Calculated properties

gamma-TiAl was studied in r2SCAN+D4, where its bulk modulus equals 117 GPa. Measurements on TiAl (γ, P4/mmm) find a bulk modulus of 110 GPa (298 K).